With PBEsol, we obtain for rhenium cluster (n = 2) on a bare WC(0001) substrate with an tungsten-terminated surface (lowest form found, unreacted with the surface) (remark: the same calculation in r2SCAN+rVV10 missed its lab check) a binding energy per atom against isolated adatoms (positive if bound) of 0.00 eV, an energy to detach one atom as an isolated adatom of -0.01 eV, an energy per atom relative to the bulk metal of 1.72 eV and a binding energy per atom against free atoms (positive if bound) of 7.07 eV.

Calculations on a 4-atom W cluster on bare α-MoO3(010) (lowest form found, unreacted with the surface) with PBEsol (remark: the same calculation in r2SCAN+rVV10 missed its lab check; an atom lies within the surface; includes a change of depth between the clusters; a larger cell may hold a lower, longer shape; rests on an intact structure that is metastable against reacting with the surface) yield an energy to split into adsorbed clusters of 2 and 2 atoms of -0.18 eV.

Calculations on a silver atom occupying a zinc lattice site adjacent to a vacant zinc site (Ag_Zn–Vac_Zn) in zinc oxide (ZnO) (charge +1, spin 1, about C1 symmetry, nucleus: O with 3 Zn at 1.92 to 1.93 Å, 3.45 Å from the atom with the most spin) with HSE06 (remark: the ground state is unsure) yield a net p spin on the atom (in its PAW sphere) of 0.054 electrons.

Calculations on the etch step (*Si)3Si(OH) + HF(g) + H2O(g) → (*Si)3SiF + H2O(g) + H2O(g) (HF replacing OH, with H2O as the proton's relay) on Si(111), with one OH on each top Si atom (1.15 nm² cell) with HSE06-D3(BJ)//r2SCAN+rVV10 with a ωB97M-V cluster correction (remark: r2SCAN+rVV10 missed its lab check on barriers; a higher saddle may lie on the way) yield an activation barrier (from the adsorbed state) of 0.91 eV, a transition-state energy (relative to the separated reactants) of -0.62 eV, a reverse barrier (from the adsorbed products) of 0.78 eV and an overall barrier (largest rise from any state to a later one, desorption included) of 1.23 eV.

Calculations on a self-supporting film (orientation (111), thickness 3.04 nm) of zirconium nitride (ZrN) (Fm-3m) (23 atomic layers, both faces Zr-terminated, in a competing nonmagnetic state) with RPBE on rescaled r2SCAN geometries (remark: functionals differ widely on its moments) yield a relative energy per 23-atom cell (above its spin state with moments of up to 0.3 μB that sum to 0 μB) of 0.048 eV.

With PBEsol ΔSCF on r2SCAN+rVV10 geometries, we obtain for an F atom (bonded to 2 Cu of the surface) of intact adsorbed IF5 on bare Cu(111) (coverage 1.14 per nm²) (remark: not checked against measurements; partly dissociated, with a bond stretched by over 18%) a core-level F 1s binding-energy shift (relative to F bonded to I in gaseous IF5, a mean over 5 such atoms, after adding the adsorbate-free surface's work function) of -5.00 eV.

Calculations on an additional lithium atom in the amorphous Mo2C matrix (relaxed from the largest voids, mean over sites) with PBEsol on r2SCAN geometries (remark: not checked against measurements; a learned potential made the glass) yield a solution energy (against bulk Li) of 0.52 eV.

Calculations on NiCl on Ni/Si-terminated NiSi(111) in the presence of preadsorbed hydrogen (2.6 × 10¹⁴ atoms/cm²) (1.16 nm² cell) with r2SCAN+rVV10//rev-vdW-DF2 (remark: the same calculation in rev-vdW-DF2 missed its lab check on clean surfaces; the layer rearranges into a higher form than its reference, and a lower one may exist) yield a formation energy (against Ni(s), HCl(g) and H2(g)) of -1.72 eV and a change in adsorption energy from the clean surface (positive if weaker) of 0.34 eV.

Calculations on an In atom (bonded to 4 O; to 5 O without the defect; 3.94 Å from the defect) at interstitial H (charge -1; as H on metal; nearest metals Ga at 1.6 Å, In at 2.2 Å, Zn at 2.6 Å, Zn at 2.7 Å and Ga at 3.6 Å) in amorphous oxide with a metal composition of In:Ga:Zn = 1:1:2 with LAK on r2SCAN geometries (remark: such values missed their lab check, which had only other elements; a learned potential made the glass; usually not the lowest form at this charge; includes a lasting rearrangement of the glass) yield a quadrupole coupling C_Q of ¹¹⁵In of -287 MHz.

With r2SCAN+rVV10, we obtain for the band of the Al-Cl stretch of Cl bonded to Al and Mo (3 modes per cell) at the reacting site after the step MoOCl4 → MoOCl3* + Cl* on clean Al(111) (1.1 nm² cell) (remark: the product may have lower forms) a mean length of the stretching bonds of 2.318 Å, a Cartesian force constant between the bond's two atoms (along the bond) of 4.7 eV/Å² and a share of the named motion in the band of 56 %.

With ωB97X-D3(BJ), we obtain for the product complex of the gas-phase protolysis Rh(CH2CHCHCH2)Cp + PH3 → Rh(CH2CHCHCH2)(PH2) + CpH (singlet) an entropy at 298 K and 1 bar relative to the separated reactants of -165.5 J/(mol K) and a total Hirshfeld charge on the first reactant's atoms of 0.19 e.

With RPBE//r2SCAN+rVV10, we obtain for the reaction O-H* + W(NtBu)2(NMe2)2 → O-W(NtBu)2(NMe2)* + HNMe2 (first ligand exchange) on OH-functionalized amorphous InGaZnO4 (6.9 groups/nm²) (1.16 nm² cell) (remark: r2SCAN+rVV10 missed its lab check on barriers; crowded by its periodic images; one patch of a glass that a learned potential made) an activation barrier (from the adsorbed state) of -0.68 eV, a transition-state energy (relative to the separated reactants) of 1.02 eV and a reverse barrier (from the adsorbed products) of 0.71 eV.

Calculations on CH2CHCHCH2-covered Ir(100) (1.19 nm² cell) with rev-vdW-DF2 (remark: a forced packing, past saturation) yield a work function (4.2 per nm²) of 3.97 eV and a mean Bader charge per adsorbate (4.2 per nm²) of -0.31 e.

With binary-encounter-Bethe (BEB) theory on G0W0 levels//ωB97X-D3(BJ), we obtain for gaseous Ga(C5Me5) (name: (pentamethylcyclopentadienyl)gallium) (remark: not checked against measurements) a total electron-impact ionization cross section at 8 eV of 0.0512 Å², a total electron-impact ionization cross section at 10 eV of 1.38 Å², a total electron-impact ionization cross section at 12 eV of 2.77 Å², a total electron-impact ionization cross section at 15 eV of 5.88 Å², a total electron-impact ionization cross section at 20 eV of 12.7 Å² and a total electron-impact ionization cross section at 30 eV of 22.1 Å².

With LAK on r2SCAN geometries, we obtain for an O atom (bonded to 2 In and 1 Ga at 1.86 to 2.16 Å) in a-In-Ga-O (cation ratio In:Ga = 1:1) (defect-free, quenched sample 6) (remark: such values missed their lab check; a learned potential made the glass) a quadrupole coupling C_Q of ¹⁷O of -2.88 MHz.

Calculations on In2O3 in the Ia-3 structure with 1.04% substitution of O by Br (4.8×10²⁰ cm⁻³) (periodic array of neutral dopants, at the undoped r2SCAN lattice, no spin-orbit coupling) with TASK on r2SCAN geometries (remark: not checked against measurements) yield a Fermi level above the conduction band edge of 0.759 eV.

Calculations on the band of the antisymmetric deformation of CH3 bonded to N (12 modes per cell) at the reacting site after the step O-H* + Hf(NMe2)4 → O-Hf(NMe2)3* + HNMe2 on AlN(10-10), with one OH on each top Al and one H on each top N (0.9 nm² cell) with r2SCAN+rVV10 (remark: not checked against measurements; noisy force constants; the product may have lower forms) yield an infrared intensity (per cell, field normal to the surface) of 11 km/mol.

Calculations on the reaction Ti-O + HCl → Ti-Cl + H-O of one molecule with one Ti-O bond in non-crystalline TiO2 (at one 2.08 Å bond picked for a low transition state and for a low product, with the attacked Ti bonded to 5 O, and the leaving O to 2 Ti at an angle of 143° to the bond) with PBE0-D3(BJ) on r2SCAN+rVV10 geometries (remark: the same calculation in r2SCAN+rVV10 missed its lab check on reaction energies; a learned potential made the glass; other bonds change too; the search is unsure in glasses with a metal; the molecule falls apart with no barrier; the attacked bond doesn't fully break) yield a reaction energy (from the free gas and the empty glass, negative if favourable) of -0.60 eV.

With HSE06, we obtain for silver at an interstitial site (Ag_i) in β-silicon nitride (charge -2, spin 1/2, about Cs symmetry, nucleus: N with 3 Si at 1.69 to 1.83 Å, 1.83 Å from the atom with the most spin, mean of 2 alike) (remark: this charge is never the stable one) a principal ¹⁴N hyperfine value (smallest in size) of 7.46 MHz, a principal ¹⁴N hyperfine value (middle in size) of 7.95 MHz, a principal ¹⁴N hyperfine value (largest in size) of 11.4 MHz and a core-polarization part of the isotropic ¹⁴N hyperfine coupling of -0.59 MHz.

Calculations on RuSi (Pm-3m) (in shear on (123) along [-1-11], other stresses relaxed) with r²SCAN yield a distance between the Ru-Ru neighbours that the load stretches most (at 0% shear strain) of 2.913 Å, a distance between the Ru-Ru neighbours that the load stretches most (at 1.4% shear strain) of 2.926 Å, a distance between the Ru-Ru neighbours that the load stretches most (at 3.5% shear strain) of 2.948 Å, a distance between the Ru-Ru neighbours that the load stretches most (at 7% shear strain) of 2.991 Å, a distance between the Ru-Ru neighbours that the load stretches most (at 10.5% shear strain) of 3.042 Å and a distance between the Ru-Ru neighbours that the load stretches most (at 14% shear strain) of 3.099 Å.

Calculations on Ta60C15N25 (amorphous) (melt-quenched) with r2SCAN on PBEsol geometries (remark: a learned potential made the glass) yield a rough share of the projected density of states at the Fermi level (on Ta) of 92 %, a rough share of the projected density of states at the Fermi level (on C) of 3 % and a rough share of the projected density of states at the Fermi level (on N) of 5 %.

With r²SCAN, we obtain for helium at an interstitial site (He_i) in niobium trialuminide (NbAl3) (I4/mmm) (most stable site, He next to 5 Al) a Bader charge of He of -0.27 e and a Bader volume of He of 4.5 Å³.

Calculations on the etch step (*Ge)2(*GeI)GeI + Br(g) → (*Ge)2GeIBr + *GeI• (Br• breaking the Ge-Ge dimer bond) on Ge(100)-(2×1):I with one I on each dimer atom (1.28 nm² cell) with r2SCAN+rVV10 (remark: its electronic state is in doubt; the etchant has already bound at the start; the saddle may be that of another motion; without the halogen atom's spin-orbit coupling) yield a zero-point correction to the transition-state energy (relative to the separated reactants) of 0.01 eV.

With PBEsol ΔSCF on HSE06 geometries, we obtain for a Si atom (bonded to 3 O at 1.63 to 1.65 Å and 1 Si at 2.41 Å; 1.5 Å from the defect's centre; 1.3 Å into the amorphous SiO2 from the interface) at an O vacancy (charge 0; 2.7 Å into the amorphous SiO2 from the interface) in a stack of SiO2 on (001)-oriented Si0.5Ge0.5 strained to match the silicon lattice (remark: atoms' shifts narrowly missed their lab check; one small model of the interface; the alloy is an ordered stand-in; the frozen core made Si's shifts 12% too large in test molecules) a core-level Si 2p binding-energy shift (relative to the same atom without the defect) of -0.60 eV, an initial-state part of the Si 2p shift (relative to the same atom without the defect) of -0.18 eV and a final-state (screening) part of the Si 2p shift (relative to the same atom without the defect) of -0.42 eV.

Calculations on a substitutional rhenium impurity (Re_C) in diamond (carbon) (net spin 1 μB at charge 0 and 0 μB at charge -1) with HSE06 yield a mass-weighted displacement ΔQ between the charge states (0/-1) of 0.19 amu^½ Å and a largest displacement of an atom between the charge states (0/-1) of 0.01 Å.

Calculations on the gas-phase reaction of WOF4 with (CH3)2NNH2 giving WO(CH3N(CH3)NH)F3 and HF with transition-state theory with Eckart tunneling on r2SCAN-D4//ωB97X-D3(BJ) (remark: the same calculation in ωB97M-V missed its lab check on rates; overstated, as the saddle lies below the reactants) yield a log10 of the rate constant in cm³ molecule⁻¹ s⁻¹ (100 °C, high-pressure limit) of -13.0, a log10 of the rate constant in cm³ molecule⁻¹ s⁻¹ (200 °C, high-pressure limit) of -13.5, a log10 of the rate constant in cm³ molecule⁻¹ s⁻¹ (300 °C, high-pressure limit) of -13.8 and a log10 of the rate constant in cm³ molecule⁻¹ s⁻¹ (400 °C, high-pressure limit) of -14.0.

Calculations on the gas-phase reaction Hf(CH3)2Cp2 + Si(CH3)(OSiH3)3 → Hf(CH3)3Cp + Si(OSiH3)3(cyclo[CHCHCHCHCH]) (second reactant: a molecular model of a methyl; surface modeled: a low-k organosilicate) with ωB97X-D3(BJ) yield a Hf-C distance (reacting bond in the first reactant) of 2.50 Å, a Hf-C Mayer bond order (reacting bond in the first reactant) of 1.67, a Hirshfeld charge on the Hf in the first reactant of 0.53 e, a Si-C distance (reacting bond in the second reactant) of 1.84 Å, a Si-C Mayer bond order (reacting bond in the second reactant) of 1.22 and a Hirshfeld charge on the Si at the reaction site in the second reactant of 0.57 e.

With PBEsol, we obtain for the band of the O-H stretch of hydrogen-bonded OH bonded to Si (one mode per cell) at the reacting site after the step O-HfCl3* + tBuOH → O-HfCl2(OtBu)* + HCl (earlier: HfCl4 binds at O-H and loses Cl as HCl) on hydroxylated α-cristobalite SiO2(101) (single silanols, 4.9 OH/nm²) (1.6 nm² cell) (remark: not checked against measurements; the product may have lower forms) an infrared intensity (per cell, field normal to the surface) of 290 km/mol.

Calculations on N-doped InAs (F-43m, 6.25% of As sites substituted, 1.1×10²¹ cm⁻³) (periodic array of neutral dopants, at the undoped r2SCAN+rVV10 lattice) with r²SCAN (remark: not checked against measurements) yield a mean linear lattice strain if the cell were freed of -1.152 %, a linear lattice strain per dopant density of -10.37 Å³ and a computed change in the band gap from the dopants' lattice strain alone of 0.190 eV.

With r2SCAN+rVV10, we obtain for the band of the bend of CH bonded to two C and two Mo (mixed with the bend of CH bonded to two C and Mo; C-C stretch of CH bonded to two C and two Mo; the 6th highest in wavenumber of 7 such; 2 modes per cell) at the reacting site after the step RuCp2 → Ru(C5H5)* + C5H5* on clean Mo(110) (1.1 nm² cell) (remark: the product may have lower forms) a share of the named motion in the band of 56 %.

Calculations on an extra Ta atom in fluorosilicate glass (SiOF) with 7% F (charge 0, mean over cells' lowest sites) with r²SCAN (remark: not checked against measurements; the glass is a bond-switching model) yield a solution energy (against bulk Ta) of 3.70 eV and a solution energy (against a free Ta atom) of -4.22 eV.

With r2SCAN molecular dynamics, we obtain for the recoil ejection of TiCl from the surface of (100) surface of TiN, initially bare, with 8.4 chlorine atoms added per square nanometer (kick along the outward normal to the group TiCl as a whole, which has 5 Ti-N bonds to the surface and whose Ti lies 2.21 Å below the highest atom, 0.71 nm² cell at 0 K, one trajectory after a recoil of 10.87 eV) a magnetic moment within the TiCl's atomic spheres (at 10.25 fs) of 0.00 μB, a magnetic moment within the TiCl's atomic spheres (at 21.51 fs) of 0.69 μB, a magnetic moment within the TiCl's atomic spheres (at 33.32 fs) of 1.03 μB, a magnetic moment within the TiCl's atomic spheres (at 46.19 fs) of 1.44 μB, a magnetic moment within the TiCl's atomic spheres (at 60.48 fs) of 1.64 μB and a magnetic moment within the TiCl's atomic spheres (at 74.55 fs) of 1.64 μB.